famatinite-type InGa$_3$P$_4$ (space group I-42m)
functional: DFT (r2SCAN)
V/N: 21.5 Å³/atom

I4 Pb5 Te3 (space group P-1)
functional: r²SCAN+rVV10
V/N: 39.6 Å³/atom